Calculated properties

GaSb [F-43m], recoiling Ga atom, bonded to 4 Sb, 144-atom cell at 0 K, kicked along [0.34 0.92 -1], 49° from pointing at a bonded neighbour, on a line that passes 1.1 Å from the Ga atom 4.2 Å ahead, one trajectory after a recoil of 6.91 eV by DFT (r2SCAN) (remark: not checked against measurements) → stored energy of the relaxed damage 4.08 eV
disilicon dinitride oxide, N primary knock-on atom (PKA), sinoite structure, axes c < b < a, bonded to 3 Si, 200-atom cell at 0 K, kicked along [-0.17 1 -0.64], 54° from pointing at a bonded neighbour, on a line that passes 1.4 Å from the Si atom 1.0 Å ahead, one trajectory after a recoil of 17.2 eV by HSE06 on r2SCAN geometries (remark: not checked against measurements) → stored energy of the relaxed damage 7.26 eV
indium gallium zinc oxide, O primary knock-on atom (PKA), layered, Ga/Zn-ordered structure, axes b < a < c, bonded to 2 Ga and 2 Zn, 182-atom cell at 0 K, kicked about 3° off [-100], 58° from pointing at a bonded neighbour, on a line that passes 0.5 Å from the Ga atom 3.9 Å ahead, one trajectory after a recoil of 24.8 eV by RPBE on r2SCAN geometries (remark: not checked against measurements) → stored energy of the relaxed damage 5.27 eV
tungsten(IV) selenide, Se primary knock-on atom (PKA), 2H polytype, bonded to 3 W, 150-atom cell at 0 K, at r2SCAN+rVV10's lattice, kicked along [0.8 -1 0.2 -0.14], 60° from pointing at a bonded neighbour, on a line that passes 1.5 Å from the Se atom 3.0 Å ahead, one trajectory after a recoil of 15.7 eV by DFT (r2SCAN) (remark: not checked against measurements) → stored energy of the relaxed damage 6.76 eV